| Crystal | Symmetry | Case | Functional | Remark | Result |
|---|---|---|---|---|---|
| chalcopyrite CGSe (1 1 1) | #122 | - | r2SCAN+rVV10 | may be polar | surface energy 0.7 J/m2 |
| VRuAs | Pnma | - | r²SCAN | - | net magnetic moment 0.0 μB/atom |
| BaCu intermetallic | #194 | - | r²SCAN | - | density 4.65 g/cm³; cohesive energy 3.01 eV/atom; states at Fermi level 0.53 per eV per atom |
| iron indium iridium sulfide (FeInIrS₅) | #12 | - | r2SCAN+rVV10 | - | density 5.61 g/cm³; energy above competing phases 81 meV/atom; cohesive energy 4.35 eV/atom; states at Fermi level 0.16 per eV per atom |
| strontium thorium hydride (Sr₂Th₄H₁₃) | #25 | (0 0 1) slab | r²SCAN | - | surface energy 0.9 J/m2 |
| nickel palladium thallium hydride (NiPd₁₁Tl₄H₃) | #47 | - | r2SCAN+DMFT at 600 K with a fixed double counting | - | magnetic ions' share of the states at the poorer edge of the gap by DMFT, taken as 0 if there is no gap or a wide band sets it 0.00 % |
| vanadium technetium carbide (V₃Tc₂C₃) | #139 | - | r²SCAN | - | volume 10 Å³/atom |
| MnPdPt intermetallic | #123 | - | r²SCAN | - | largest atomic moment 4.15 μB; magnetisation 0.00 T; size of the spin polarisation at Fermi level 0.00 %; lead of parallel spins over the best other order -124 meV per magnetic atom |
| lutetium manganese cobalt silicide (LuMnCoSi₂) | #129 | - | GGA-PBEsol | - | density 8.08 g/cm³; energy above competing phases -1 meV/atom; states at Fermi level 0.45 per eV per atom |
| Na2HfF6 | P-31m | - | r²SCAN | - | formation energy -3.7 eV/atom |
| Hf₂O₃Se | #14 | - | r2SCAN+rVV10 | - | net magnetic moment 0.0 μB/atom |
| ZrAuIn intermetallic | #216 | - | r²SCAN | - | formation energy -0.6 eV/atom |
| tantalum tin arsenide (Ta₄SnAs₅) | #166 | - | r2SCAN+rVV10 | - | volume 19 Å³/atom |
| Sr₄Y₄Mn₂Fe₃Zr₃O₂₄ | #14 | - | r²SCAN | - | shear modulus 86 GPa; Young's modulus 221 GPa |
| Mn₄OsIrPd₄ intermetallic | #38 | - | r²SCAN | - | bulk modulus 167 GPa |
| lutetium iron boride (LuFe₁₂B₆) | #166 | - | r²SCAN | - | volume 10 Å³/atom |
| La₃Rh₂Pt intermetallic | #148 | - | r²SCAN | - | density 8.90 g/cm³; energy above competing phases 6 meV/atom; cohesive energy 5.69 eV/atom; states at Fermi level 0.68 per eV per atom |
| Ba2RuO6 | C2/m | - | r²SCAN | the magnetic order is undecided | largest atomic moment 1.05 μB; magnetisation 0.23 T; size of the spin polarisation at Fermi level 46 %; lead of parallel spins over the best other order 2 meV per magnetic atom |
| Ca₃YAlTi₃O₁₂ | #1 | - | B3LYP | - | computed least direct gap 4.51 eV; computed band gap with spin-orbit coupling 4.50 eV; density 4.27 g/cm³; energy above competing phases 38 meV/atom |
| lanthanum titanium gold oxide (La₂TiAu₄O₂) | #139 | - | r2SCAN+rVV10 | - | computed band gap 0.0 eV |
| cobalt aluminum titanium oxide (CoAl₂TiO₆) | #186 | - | r2SCAN+U | - | formation energy -2.9 eV/atom |
| Ti4Mn2AlC5 | P63/mmc | - | r²SCAN | - | formation energy -0.7 eV/atom |
| Be₁₃Si₃B₆C₂ (1 1 8) | #115 | - | r²SCAN | - | surface energy 1.8 J/m2 |
| barium molybdenum technetium oxide (Ba₄Mo₂TcO₁₂) | #166 | - | r2SCAN+U | - | net magnetic moment 0.0 μB/atom |